DFT results

indium chloride InCl3, 2D form, in the InBr3 lattice / DFT (r2SCAN) / electron affinity: 4.56 eV
Mo3S4Se2, 2D form, biaxial in-plane strain ε = -1% / HSE06@PBE (remark: doubtful) / electron affinity: 3.76 eV